Simulation summary

Sn2ZrTiO6 [P4mm] / LAK / hole effective mass (harmonic mean over directions) 0.573 m0